Simulation summary

Within DD-PBE0 on HSE06 geometries, the Zn_In defect in monoclinic indium gallium zinc oxide (P2/m) (Ga and Zn ordered in rows, charge 0, spin 1/2, on the In site with 6 O at a mean 2.19 Å, about C2h symmetry, nucleus: In with 6 O at 2.16 to 2.23 Å, 2.18 Å from the atom with the most spin, mean of 2 alike) (remark: the isotropic part lacks core polarization) is found to have a Fermi contact hyperfine parameter a of ¹¹⁵In of -64.1 MHz and an anisotropic ¹¹⁵In hyperfine interaction constant b (A∥ = a + 2b) of 0.69 MHz.
Within HSE06 on r²SCAN+rVV10 geometries, wurtzite-type Al0.75Sc0.25N containing Si at 6.25% of cation sites and charge-balancing cation vacancies at 2.08% of cation sites ((0001) layer biaxially strained by 0%, one Al32Sc12Si3N48 quasirandom cell, no configurational averaging) (remark: this method missed its lab check) is found to have a computed Eg (counting any defect levels) of 4.0 eV.
Within transition-state theory on r²SCAN+rVV10, the reaction O-H* + HfCl4 → O-HfCl3* + HCl at a full inhibitor layer of trimethoxy(propyl)silane (bound by Si(nPr)(OMe)3 + H* → SiC5H13O2* + CH4O; 2.8 per nm²) on non-crystalline SiO2 with 4.1 surface OH groups per square nanometer (1.45 nm² periodic slab, gas held at 10 Pa) (remark: not checked against measurements; one patch of a glass that a learned potential made; the separated products may be too high; the slab has a lower form; with estimated vibrations) is found to have an Arrhenius activation energy for product desorption into the gas phase at 250 °C of 0.54 eV, a log₁₀ of the Arrhenius prefactor for desorption of the gaseous reaction product, in s⁻¹, at 250 °C of 15.6 and a log10 of the rate coefficient for desorption of the gaseous product in s⁻¹ at 250 °C of 10.4.
the reaction Ru(MeCp)2(g) + 24 N2O(g) → Ru(s) + 12 CO2(g) + 7 H2(g) + 24 N2(g) was studied in ωB97M-V with measured sublimation enthalpies (remark: this method missed its lab check), where its 298 K reaction enthalpy equals -71.75 eV.
*AlCl2F → *AlCl2 + *F on Al3Ti(110) (Al-terminated) was studied in harmonic transition-state theory on RPBE//rev-vdW-DF2, where its log10 kf(200 °C) in s⁻¹ equals 7.5, its log10 kf(300 °C) in s⁻¹ equals 8.5, its log10 kf(400 °C) in s⁻¹ equals 9.2, its 300 °C reverse rate constant per site at unit coverages, log10(k/s⁻¹) equals 11.3 and its log₁₀ of the surface reaction probability per collision from the gas phase at 300 °C equals 0.0.
Migration of the boron interstitial in cubic cobalt monoaluminide (Pm-3m) was studied in r²SCAN+rVV10 on rescaled r²SCAN geometries (remark: not checked against measurements; run without spin, though r2SCAN would give the crystal moments), where its migration energy for three-dimensional diffusion excluding zero-point energy equals 0.85 eV and its migration energy Em for three-dimensional diffusion including r2SCAN ZPE equals 0.81 eV.
Cleavage on the (110) plane of Si (Fd-3m) (cut between atomic planes 1.92 Å apart) was studied in HSE06 on r²SCAN geometries (remark: not checked against measurements), where its relaxed W_sep (1×1 cell, total for the two surfaces) equals 3.47 J/m2.
gaseous C6HF5 (name: pentafluorobenzene) was studied in ωB97M-V without VV10//ωB97X-D3(BJ), where its permanent dipole moment equals 1.38 D and its orientationally averaged static electronic polarizability equals 10.6 Å³.
Within CCSD(T)//PBE0-D3(BJ), the gas-phase reaction Rh(allyl)(C2H4)2 → Rh(C2H4)2 + allyl (remark: not checked against measurements; the program warned about an electronic state) is found to have a bond dissociation enthalpy at 298 K of 285.2 kJ mol⁻¹.
the gas-phase reaction AlMeCl2 + H2O → AlCl2(OH) + CH4 was studied in PBE0-D3(BJ) (remark: not checked against measurements; the reactants first form a complex; the barrier from the reactants' complex may be much higher), where its one-step enthalpic barrier at 298 K, measured from the isolated reactants equals -19.2 kJ mol⁻¹ and its entropy change from separated reactants to the transition state of one step (298 K, 1 bar) equals -149 J/(mol K).
Within scalar-relativistic r²SCAN, the Sc + Pb system (two neutral atoms in free space) (lowest-energy electronic state found) is found to have a ΔE from the lowest to the next-lowest electronic configuration found at R = 2.4 Å of 0.13 eV and a ΔE from the lowest to the next-lowest electronic configuration found at R = 2.6 Å of 0.02 eV.
The reaction [C4H7O]* + Ru(tmm)(CO)3 → [C4H7O]Ru(tmm)(CO)2* + CO (Ru(tmm)(CO)3 = tricarbonyl(trimethylenemethane)ruthenium) at a full inhibitor layer of butanal (bound by butanal → C4H7O* + ½ H2; 5.6 per nm²) on clean TiN(100) (1.78 nm² periodic slab, gas held at 10 Pa) was studied in transition-state theory on optB88-vdW//r²SCAN+rVV10 (remark: not checked against measurements; an unconfirmed saddle; its electronic state is in doubt; with estimated vibrations), where its activation energy of the reaction from the adsorbed state, from the local Arrhenius slope at 250 °C equals 2.82 eV and its log10 of the forward rate constant from the adsorbed state (s⁻¹) at 250 °C equals -15.9.
Butylphosphonic acid adsorbed on pristine Mo(110) (lateral cell area: 1.12 nm²) was studied in optB88-vdW//r²SCAN+rVV10 (remark: not checked against measurements), where its non-dissociative adsorption energy (negative if bound) equals -1.84 eV.
Experiment gives NiSi (Pnma) a work function of 4.84 eV (approximate value). A (201)-oriented surface of orthorhombic nickel monosilicide (Pnma) (outer planes as cut: Si/Ni/Si/Ni at depths of 0.0/0.4/0.5/0.6 Å, axes: 5.2 × 3.4 × 5.6 Å) was studied in RPBE//rev-vdW-DF2 (remark: not checked against measurements), where its WF equals 4.6 eV.
Within r²SCAN on PBEsol geometries, randomly distributed Al_Cu substitutional defects in cubic copper (Fm-3m) (12.0 defects per 100 lattice sites) is found to have an electronic density of states at the Fermi energy, N(EF) of 0.29 states/(eV atom).
β-Ga2O3 (C2/m) with Cl on 1.67% of the O sites (9.5×10²⁰ cm⁻³) (periodic array of neutral dopants, site beside 3 Ga (1 of them tetrahedral), at the undoped r2SCAN lattice, no spin-orbit coupling) was studied in HSE06 on r²SCAN geometries (remark: this method missed its lab check), where its Fermi level position above the VBM equals 5.113 eV, its optical band gap widening equals 0.977 eV, its optical (conductivity) effective mass of electrons equals 0.407 m0 and its unscreened Drude plasma energy equals 1.79 eV.